DFT results

Compound; Space group; Case; Functional; Substitution energy [eV]
ScAlN₂; Pm; Si-for-N substitution (site 3 of 6), substitution level 1/12; r2SCAN meta-GGA; 8.3